DFT results

- SiC (space group P63mc), recoiling Si atom, 4H polytype, on one of the polytype's inequivalent sites, bonded to 4 C, 192-atom cell at 0 K, kicked about 3° off [0001], 3° from pointing at a bonded neighbour, on a line that passes 0.1 Å from the C atom 1.9 Å ahead, one trajectory after a recoil of 61.6 eV: r2SCAN molecular dynamics distance of the primary knock-on atom (PKA) from its initial position at 3.29 fs 0.66 Å, distance of the primary knock-on atom (PKA) from its initial position at 4.99 fs 0.94 Å, distance of the primary knock-on atom (PKA) from its initial position at 7.29 fs 1.17 Å, distance of the primary knock-on atom (PKA) from its initial position at 10.86 fs 1.40 Å, distance of the primary knock-on atom (PKA) from its initial position at 16.66 fs 1.69 Å, distance of the primary knock-on atom (PKA) from its initial position at 24.48 fs 1.97 Å